Computed values

| Formula | Space group | System | Method | Remark | Result |
|---|---|---|---|---|---|
| IrGa2Al6 | P-62m | - | HSE03+SOC | - | DOS within ~0.2 eV of EF 0.249 states/eV per atom |
| CoNiAgCu | Pmm2, no. 25 | +1% axial strain along [001] at fixed cross-section | HSE06 | - | DOS within ~0.2 eV of EF 0.311 states/eV per atom; spin polarization near EF -34.02 %; maximum local spin moment 2.192 μB |
| Au3Mg | I4/mmm, no. 139 | uniaxial [001] strain of +1% | OFR2 | - | DOS within ~0.2 eV of EF 0.296 states/eV per atom; mean magnitude of the group velocity on the Fermi surface 11.35 10⁵ m/s; strain energy 0.275 meV/atom; axial stress under uniaxial loading (tensile positive) 0.590 GPa |
| PtAgCuAl | Pmmm | -1.6% biaxial strain in the (001) plane | PBEsol | - | DOS within ~0.2 eV of EF 0.361 states/eV per atom; mean magnitude of the group velocity on the Fermi surface 7.291 10⁵ m/s; strain energy 5.756 meV/atom; mean in-plane stress (negative in compression) -4.266 GPa |
| Ca2Rh3Pt | R-3m | - | optB88-vdW | - | DOS within ~0.2 eV of EF 0.817 states/eV per atom |
| Ti2Ni4CdGa | P4/mmm | - | r2SCAN | - | DOS within ~0.2 eV of EF 0.970 states/eV per atom |
| PdO2F5 | P1, no. 1 | - | optB88-vdW | - | DOS within ~0.2 eV of EF 0.680 states/eV per atom |
| YIr2Ge2 | P4/nmm, no. 129 | - | r2SCAN | - | DOS within ~0.2 eV of EF 0.429 states/eV per atom |
| CrGa3 | I4/mmm, no. 139 | - | PBEsol | not the ground state | DOS within ~0.2 eV of EF 0.387 states/eV per atom; spin polarization near EF 19.77 %; isotropic shear modulus μ (Hill approximation) 56.55 GPa; Hill-averaged Young's modulus 144.7 GPa; elastic stiffness coefficient c11 189.8 GPa; elastic stiffness coefficient c12 78.27 GPa |
| HfSnS4 | C2/m, no. 12 | - | rev-vdW-DF2 | - | DOS within ~0.2 eV of EF 0.096 states/eV per atom |
| NbW4V5 | P4/mmm | - | r2SCAN | doubtful | DOS within ~0.2 eV of EF 0.986 states/eV per atom |
| WC-type NbN | P-6m2, no. 187 | [0001]–[11-20] shear strain: +3% | LDA | - | DOS within ~0.2 eV of EF 0.133 states/eV per atom; strain energy 7.347 meV/atom; τ 7.392 GPa |
| Nb3Sb2 | R-3m, no. 166 | pressure: 4 GPa | LDA+SOC | - | DOS within ~0.2 eV of EF 0.696 states/eV per atom |
| MoRu8 | I4/mmm, no. 139 | - | r2SCAN | - | DOS within ~0.2 eV of EF 1.099 states/eV per atom |
| Mn5In2Al | I4/mmm, no. 139 | - | vdW-DF-cx | - | DOS within ~0.2 eV of EF 0.849 states/eV per atom; spin polarization near EF -1.21 %; maximum local spin moment 2.234 μB |
| CoBi2O6 | P-31m | - | PBEsol | - | DOS within ~0.2 eV of EF 0.632 states/eV per atom; spin polarization near EF -41.13 %; maximum local spin moment 1.042 μB |
| Hf3Zr3RuSb2 | P-62m | - | HSE06 | - | DOS within ~0.2 eV of EF 0.560 states/eV per atom |
| Pt5LiAg2 | I4/mmm, no. 139 | ε_biax = +1.5% in the (001) plane | PBEsol | - | DOS within ~0.2 eV of EF 0.638 states/eV per atom; strain energy 4.566 meV/atom; mean in-plane stress (negative in compression) 3.377 GPa |
| Mg4AuCu2Al | C2/m, no. 12 | [100]–[010] shear strain: +1.5% | HSE06 | - | DOS within ~0.2 eV of EF 0.214 states/eV per atom |
| AuAg2Te2 | C2/m, no. 12 | ε_biax = +2.4% in the (010) plane | HSE06 | - | DOS within ~0.2 eV of EF 0.143 states/eV per atom |
| Zr2Ta2NbNi | C2/m, no. 12 | - | BLYP | doubtful: the average over energy may be far from the value at the Fermi level itself, and can even change the other way | DOS within ~0.2 eV of EF 1.026 states/eV per atom |
| Sr2MgPd4Sb3 | P-4m2, no. 115 | ε_biax = +3.6% in the (100) plane | PBEsol | - | DOS within ~0.2 eV of EF 0.456 states/eV per atom; mean in-plane stress (negative in compression) 4.609 GPa |
| Hf3Fe2Cu | P4/mmm, no. 123 | - | PBEsol | - | DOS within ~0.2 eV of EF 0.586 states/eV per atom |
| Al2GaN2As | I4mm, no. 107 | - | PBEsol | - | DOS within ~0.2 eV of EF 0.189 states/eV per atom |